Computed values

crystal  symmetry  system  functional  remark  formation enthalpy [eV per atom]
trigonal W2Mo  P-3m1  -  LDA  -  0.00
monoclinic NbW2S5Se  Cm  2D form, 1L  PBE+D3(BJ)  -  -0.84
monoclinic HfNb5N6  C2/m  -  GGA-PBE  -  -1.11
monoclinic TiIrSi2  P21/m  -  GGA-PBE  doubtful: it includes the strain energy of another functional's geometry  -0.61
monoclinic Al5AsSb4  Cm  -  r²SCAN  -  -0.31
monoclinic molybdenum tetraphosphide (MoP4)  C2/c  -  GGA-PBE  -  -0.36
rhombohedral InBP2  R3m  -  GGA-PBE  -  0.14
FeB-type zirconium monogermanide  -  -  GGA-PBE  -  -0.82
monoclinic Sc3AlIn2N6  Cm  -  PET-MAD-S 1.6+D3(BJ) (machine-learned potential)  -  -1.35
Sn2GeTe6  -  2D form  PET-MAD-S 1.6 (machine-learned potential)  -  -0.01
rhombohedral Al7GaTe4Se4  R3m  -  PBE+D4  doubtful: it includes the strain energy of another functional's geometry  -0.43
B6P5N  P31m  -  GGA-PBEsol  -  -0.42